Simulation summary

compound & symmetry & case & functional & remark & result \\
\hline
Ca2Zr3O8 & C2/m & (111) surface & r2SCAN & - & ionization potential 5.94 eV \\
O3 Te1 Th2 & P4/nmm & compare: mixture & RPBE & - & volume in RPBE 23.12 Å³ per atom; formation energy in RPBE -3.107 eV per atom \\
As2 B1 Fe2 Mn2 & I4/m & - & r2SCAN & - & density 7.20 g/cm³; cohesive energy 4.18 eV/atom; states at Fermi level 0.345 per eV per atom \\
SrTeO3 (strontium tellurite) & P21/c & (100) face & band alignment in G0W0 (on r2SCAN's bands) & - & ionisation energy by G0W0 at the most stable face 7.03 eV; electron affinity by G0W0 at the most stable face 1.10 eV \\
Ni1 Pt3 W2 & Pmmn & (110) face & PET-MAD, on structures that it relaxed and DFT didn't & on (110), O next to W, H to Pt and W & barrier to splitting adsorbed H2O by a learned potential, which relaxed the structures 0.49 eV; transition-state energy for splitting H2O by a learned potential, which relaxed the structures -0.45 eV \\
CsLa8Au2Sn2As5Te2 & R-3m & - & r2SCAN+rVV10 & - & energy of formation -1.52 eV per atom \\
B4 Be1 W4 & Cmcm & - & r2SCAN & - & net moment 0.00 μB per atom \\
C8 La1 Mo2 Ta6 & P-1 & - & r2SCAN & - & volume 14.4 Å³ per atom \\